An F atom (bonded to Hf of the surface) of reacted SiF4 (split into F3Si (on Hf and O) and F (on Hf)) on fluorinated monoclinic HfO2(001), with 7.6 bridging F per nm² (coverage 0.95 per nm²) was studied in PBEsol ΔSCF on r2SCAN+rVV10 geometries (remark: its lab check passed, but had no case like this; one of several forms of this termination; the surface is metastable, as it has a lower form; other products may be lower), where its F 1s core-level binding energy (CLBE, from the surface's pre-adsorption vacuum level, aligned to one measured peak) equals 689.89 eV.
Within PBEsol ΔSCF on r2SCAN+rVV10 geometries, an F atom (bonded to N of the surface) of reacted SF6 (split into F3S (on N), F (on N) and 2 × F (on Ga)) on bare GaN(10-10) (coverage 1.01 per nm²) (remark: its lab check passed, but had no case like this; other products may be lower; less sure, as electrons probably drifted into a level that the hole pulls down) is found to have a F 1s core-level binding energy (CLBE, from the surface's pre-adsorption vacuum level, aligned to one measured peak) of 690.66 eV.
Within r2SCAN ΔSCF on r2SCAN+rVV10 geometries, a surface F atom (bonded to Al; 0.2 Å below the adsorbate-free surface's top heavy atom; one of 3 alike) beside intact adsorbed H2O on AlN(0001) with 0.75 F per top-layer Al atom (coverage 1.00 per nm²) (remark: its lab check passed, but had no case like this; the slab has an unscreened polarization field; the slab's own field lowers the top's lines by roughly 0.55 eV against the substrate's; a bond of the surface opens) is found to have a F 1s core-level binding energy (CLBE, from the surface's pre-adsorption vacuum level, aligned to one measured peak) of 690.85 eV.